Calculated properties

rev-vdW-DF2 predicts that the reaction Si2H6* + Br* → SiH3SiH2* + HBr* on Si-terminated C54-TiSi2(111) has a silicon-hydrogen distance in the activated complex (bond being broken) of 2.30 angstrom, a dTS(H-Br), forming bond of 1.60 angstrom, an absolute value of the transition-state imaginary frequency, frozen slab of 77 cm^-1, a net adsorbate charge at the transition state from Bader analysis of -0.32 e and a zero-point energy contribution to the forward activation barrier of -0.08 eV.
r2SCAN predicts that an O atom (bonded to 2 In and 2 Zn; 3.13 Å from the defect) at an O vacancy (charge +2; the missing O was bonded to 3 In and 1 Zn; nearest metals In at 2.4 Å, In at 2.4 Å, In at 2.5 Å, Zn at 2.5 Å and Zn at 3.2 Å) in amorphous In-Ga-Zn oxide (In:Ga:Zn = 4:1:1) (remark: not checked against measurements; a learned potential made the glass; without the cell's charged background, about 0.2 eV higher per unit of positive charge; with the core hole its sign may differ) has an initial-state O 1s core-level shift (CLS) from the mean O binding energy in the defect-free film of 0.01 eV and an O 1s binding energy shift without final-state effects, relative to the same atom in the absence of the defect of 0.18 eV.
RPBE on rescaled PBEsol geometries gives the step along [011] on the Al-ended (100) surface of NiAl (space group Pm-3m) (unreconstructed, one layer high, from the vicinal (5 -1 1) surface with terraces 10.1 Å wide, third lowest-energy edge termination in PBEsol at midway chemical potentials, whose least coordinated atom is Al with 4 neighbours, with 1 more Al atom per period than the crystal and its terraces would have) (remark: such dipoles came out smaller than the few measured ones) a step dipole moment per repeat unit (positive when it reduces the work function) of -0.246 D.
harmonic transition-state theory on RPBE//rev-vdW-DF2 gives the reaction SiClF3* → SiF3* + Cl* on Si-terminated CoSi2(111) (remark: the reactant is unbound in this method, so this means little) a 200 °C forward rate constant, log10(k/s⁻¹) of -1.5, a 300 °C forward rate constant, log10(k/s⁻¹) of 0.9 and a 400 °C forward rate constant, log10(k/s⁻¹) of 2.6.
transition-state theory on rev-vdW-DF2//r²SCAN+rVV10 predicts that the reaction O-H* + butanal → O-(butanal·H)* on amorphous WO3 with an OH density of 4.1 nm⁻², as a model of native W oxide (1.46 nm² periodic slab, gas held at 10 Pa) (remark: this method missed its lab check on sticking probabilities; one patch of a glass that a learned potential made) has an Arrhenius Ea of the reaction from the adsorbed state at 250 °C of 0.48 eV, a log10(k/s⁻¹) from the adsorbed state at 250 °C of 7.1, a lg(k_rev/s⁻¹), T = 250 °C of 12.2 and a log₁₀ of the forward reaction rate per surface site (s⁻¹) at 250 °C, back reaction ignored of 2.6.
r²SCAN+rVV10 predicts that polar orthorhombic (Pca21) Hf0.5Zr0.5O2 with Y on 18.8% of the cation sites and compensating vacancies on 4.69% of the O sites (fully relaxed, one Hf13Zr13Y6O61 special quasirandom structure (SQS), single-domain, x_1 along the long axis and x_3 along P, with P referenced to fluorite) (remark: the polar phase is strongly distorted; a more distorted form of the stress-free polar phase is lower; functionals disagree widely) has a clamped-ion piezoelectric coefficient e33 of 0.43 C m⁻² and an internal-relaxation part of the piezoelectric stress coefficient e33 of -1.15 C m⁻².
r²SCAN+rVV10 + transition-state theory with a kT/h prefactor gives a Ga dangling bond back-bonded to three N atoms near the interface of SiO2 on the polar faces of GaN (0.7 Å into the GaN from interface 1, the Ga face, (0001), of GaN against SiO2, total charge 0, reaction: Ga• + H2O → Ga-OH + H) (remark: one path at one site in one model; the released atom ends up bonded, not free; may include a change elsewhere in the stack; not checked against measurements) a log10 of the ZPE-corrected forward rate constant in s⁻¹ at 125 °C of -3.5 and a log10 of the ZPE-corrected forward rate constant in s⁻¹ at 400 °C of 3.4.
r2SCAN predicts that the 18 O atoms (those within 4 Å of the defect) at an O vacancy holding one H (charge -1; as H on metal; the missing O was bonded to 1 Ga and 3 Zn; nearest metals Zn at 1.5 Å, Zn at 1.6 Å, Zn at 1.8 Å, Zn at 2.0 Å and Zn at 3.3 Å) in amorphous gallium zinc oxide with an atomic Ga:Zn ratio of 1:2 (remark: not checked against measurements; a learned potential made the glass; metals trap two of the electrons, and in HSE06 such forms are almost never as stable as charge +1; without the cell's charged background, about 0.2 eV higher per unit of positive charge) has an average initial-state O 1s BE shift vs. the same atoms in the defect-free cell of 0.05 eV.
rev-vdW-DF2 predicts that the reaction BO* → B* + O* on Ir(211) (remark: this method missed its lab check; the barrier may be too low, as DFT didn't follow the whole path) has an energy barrier for the surface reaction from the adsorbed initial state of 1.53 eV.
r2SCAN gives an O atom (bonded to 1 In, 1 Ga and 2 Zn; 3.33 Å from the defect) at an O vacancy holding one H (charge -1; as H on metal; the missing O was bonded to 2 In, 1 Ga and 1 Zn; nearest metals In at 2.1 Å, Ga at 2.1 Å, Zn at 2.2 Å, In at 2.3 Å and Zn at 3.3 Å) in InGaZnO4 (amorphous) (remark: such values missed their lab check; a learned potential made the glass; it may ionize in a larger cell; metals trap two of the electrons, and in HSE06 such forms are almost never as stable as charge +1) a ¹⁷O C_Q of 2.27 MHz and a quadrupole asymmetry parameter η of 0.76.
r²SCAN-D4//ωB97X-D3(BJ) gives the gas-phase dissociative ionization e⁻ + BH2(NHtBu) → BH2⁺ + NHtBu + 2 e⁻ (remark: not checked against measurements) an Eth (thermochemical, 0 K) of 14.09 eV.
B2GP-PLYP-D3(BJ)//ωB97X-D3(BJ) predicts that the gas-phase dissociative electron attachment e⁻ + AlCl2(dmp) → AlCl(dmp)⁻ + Cl (dmp: 3-dimethylaminopropyl) (remark: not checked against measurements) has an Eth (thermochemical, 0 K) of 4.76 eV.